Q: What does HSE12 give for Rh₇Mo in Fm3̄m?
A: The electronic density of states near the Fermi level (within about 0.4 eV) is 0.644 states/eV per atom.

Task: estimate the PBEsol result for Mo₃TiGe₈ in Pm.
Answer: electronic density of states near the Fermi level (within about 0.4 eV) 0.413 states/eV per atom and mixing enthalpy with respect to Pnma TiGe₂ and Pnma MoGe₂ 28.09 meV/atom

Task: estimate the PBEsol result for Sr3ScIn12 in P4/mmm.
Answer: electronic density of states near the Fermi level (within about 0.4 eV) 0.513 states/eV per atom

Q: What does PBEsol give for InTiY₂N in P4/mmm?
A: The electronic density of states near the Fermi level (within about 0.4 eV) is 0.677 states/eV per atom, the spin polarisation near the Fermi level is 15.05 %, the G_Hill is 68.38 GPa, the E_VRH is 168.7 GPa, the elastic stiffness c11 is 199.8 GPa and the elastic stiffness c12 is 21.59 GPa.

Q: What does r2SCAN give for Sr2Rh3CuGa4 in P-4m2?
A: The electronic density of states near the Fermi level (within about 0.4 eV) is 0.488 states/eV per atom.

Q: What does HISS give for AuRh₄La₂As₃ in P4̄m2 (remark: doubtful: the average over energy may be far from the value at the Fermi level itself, and can even change the other way)?
A: The electronic density of states near the Fermi level (within about 0.4 eV) is 0.333 states/eV per atom.

Q: What does LDA give for substitutional iridium on the rhodium site (Ir_Rh) in Al₂RhRu in Fm3̄m (sublattice concentration 1/8) (remark: doubtful)?
A: The electronic density of states near the Fermi level (within about 0.4 eV) is 0.424 states/eV per atom.

Q: What does HSE06 give for Pt₆Ba₂GeAs in R3̄m?
A: The electronic density of states near the Fermi level (within about 0.4 eV) is 0.284 states/eV per atom.

Q: What does optB88-vdW give for Ga₂ZnZr in P4/mmm?
A: The electronic density of states near the Fermi level (within about 0.4 eV) is 0.262 states/eV per atom.

Q: What does PBEsol give for a neutral vacant calcium site (Va_Ca) (site 2 of 2) in Hf₂YCa₃As₆ in C2/m (calculated in a cell of 36 atoms)?
A: The electronic density of states near the Fermi level (within about 0.4 eV) is 0.383 states/eV per atom.

Task: estimate the r2SCAN result for Ru₂OsFeTa₁₂ in Cm.
Answer: electronic density of states near the Fermi level (within about 0.4 eV) 0.585 states/eV per atom and mixing enthalpy with respect to C2/m Ta₆FeRu and C2/m Ta₆OsRu 0.657 meV/atom

Q: What does r2SCAN give for Pt substituting for Cu (site 2 of 5) in Cu5Al11 in P4mm (10% Pt)?
A: The electronic density of states near the Fermi level (within about 0.4 eV) is 0.331 states/eV per atom.

Task: estimate the PBEsol result for a neutral vacant silver site (Va_Ag) (site 1 of 3) in SnAg₅Se₆ in C2/m (calculated in a cell of 36 atoms).
Answer: electronic density of states near the Fermi level (within about 0.4 eV) 0.422 states/eV per atom

Q: What does vdW-DF3-opt2 give for TiTa3V8 in P3m1?
A: The electronic density of states near the Fermi level (within about 0.4 eV) is 1.216 states/eV per atom.

Task: estimate the rVV10 result for S substituting for Se (site 3 of 4) in HfZr2TaSe8 in P2/m (1 in 16).
Answer: electronic density of states near the Fermi level (within about 0.4 eV) 0.329 states/eV per atom

Task: estimate the LDA result for Zn₃Mg₅ in P6₃/mcm.
Answer: electronic density of states near the Fermi level (within about 0.4 eV) 0.334 states/eV per atom